DFT results

Compound & Space group & System & Theory & Remark & Result \\
\hline
orthorhombic Ag$_2$Pd(001) surface & Pnma, No. 62 & 9.1 Å thin film & r2SCAN & - & density of states within about 0.2 eV of the Fermi energy 0.309 states/eV per atom \\
orthorhombic MoNbSi(001) surface & Pnma, No. 62 & 12.0 Å thin film & HSE06 & - & density of states within about 0.2 eV of the Fermi energy 0.580 states/eV per atom \\
trigonal Ga$_2$TaTi$_3$C$_2$(11-20) surface & P3m1, No. 156 & 6.1 Å thin film & HSE06 & - & density of states within about 0.2 eV of the Fermi energy 0.401 states/eV per atom \\
trigonal Al$_2$Ga$_3$Y(10-10) surface & P-3m1, No. 164 & 3.9 Å thin film & PBEsol & doubtful & density of states within about 0.2 eV of the Fermi energy 0.408 states/eV per atom \\
tetragonal Zn$_2$IrMg(100) surface & I4/mmm, No. 139 & 7.6 Å thin film & LDA & doubtful & density of states within about 0.2 eV of the Fermi energy 0.514 states/eV per atom \\
Ba3Ag4Sn2 & C2/m & (010) surface, 9.6 Å film & HSE06 & - & density of states within about 0.2 eV of the Fermi energy 0.559 states/eV per atom \\
tetragonal nickel monoboride(110) surface & I4$_1$/amd, No. 141 & 5.2 Å thin film & r2SCAN & - & density of states within about 0.2 eV of the Fermi energy 0.421 states/eV per atom \\
hexagonal PdHf$_2$P$_2$(10-10) surface & P6$_3$/mmc, No. 194 & 13.5 Å thin film & HSE06 & - & density of states within about 0.2 eV of the Fermi energy 0.252 states/eV per atom \\
W4B3 & - & (010) film, about 8 Å thick, with Cr for the outermost W & r2SCAN & - & density of states within about 0.2 eV of the Fermi energy 0.540 states/eV per atom; degree of spin polarisation around E$_F$ 19.21 %; highest spin moment of any atom 2.968 μB \\
RhCo & I41/amd & (110) surface, 6.4 Å film & HSE06 & - & density of states within about 0.2 eV of the Fermi energy 0.369 states/eV per atom; degree of spin polarisation around E$_F$ -6.23 %; highest spin moment of any atom 2.486 μB \\
Al$_5$CuRu$_4$ & - & (110) surface slab, thickness ≈ 9 Å, indexed as {310} in the underlying cubic cell, Ni substituted for the outermost Ru & HSE12s & - & density of states within about 0.2 eV of the Fermi energy 0.290 states/eV per atom \\
tetragonal Al$_2$ZnSc$_3$(110) surface & P4/mmm, No. 123 & 9.3 Å thin film & PBEsol & - & density of states within about 0.2 eV of the Fermi energy 0.711 states/eV per atom \\
NiBiSe & - & (001) film, about 9 Å thick, with In for the outermost Bi & PBEsol & - & density of states within about 0.2 eV of the Fermi energy 0.560 states/eV per atom \\
Ba2CuN2 & I4/mmm & (100) surface, 8.0 Å film & r²SCAN+SOC & - & density of states within about 0.2 eV of the Fermi energy 0.793 states/eV per atom \\
ZrIr & Cmcm & (001) surface, 8.6 Å film & r2SCAN & - & density of states within about 0.2 eV of the Fermi energy 0.710 states/eV per atom \\
tetragonal NiIr(001) surface & I4$_1$/amd, No. 141 & 11.2 Å thin film & r²SCAN+rVV10 & - & density of states within about 0.2 eV of the Fermi energy 1.393 states/eV per atom \\
HfNiP & P63/mmc & (11-20) surface, 5.5 Å film & LDA & - & density of states within about 0.2 eV of the Fermi energy 0.780 states/eV per atom \\
orthorhombic SnGeSi & Imma, No. 74 & - & r2SCAN & - & density of states within about 0.2 eV of the Fermi energy 0.027 states/eV per atom \\
tetragonal AgNiLaSi$_2$ & P4/nmm, No. 129 & - & r²SCAN+rVV10 & - & density of states within about 0.2 eV of the Fermi energy 0.326 states/eV per atom \\
tetragonal NbTi$_8$(110) surface & I4/mmm, No. 139 & 6.1 Å thin film & HSE06 & - & density of states within about 0.2 eV of the Fermi energy 1.375 states/eV per atom \\
AgHf & - & (001) surface slab, thickness ~13 Å, Ta replacing the outermost Hf atoms & r2SCAN & - & density of states within about 0.2 eV of the Fermi energy 0.746 states/eV per atom \\
VMo4 & C2/m & (001) surface, 10.7 Å film & LDA & - & density of states within about 0.2 eV of the Fermi energy 0.779 states/eV per atom \\
rhombohedral Al$_4$PtRu$_3$(11-20) surface & R-3m, No. 166 & 8.4 Å thin film & HSE06 & - & density of states within about 0.2 eV of the Fermi energy 0.306 states/eV per atom \\
monoclinic Zr$_3$Ni$_2$Ge$_4$(010) surface & C2/m, No. 12 & 6.0 Å thin film & PBEsol & - & density of states within about 0.2 eV of the Fermi energy 0.694 states/eV per atom \\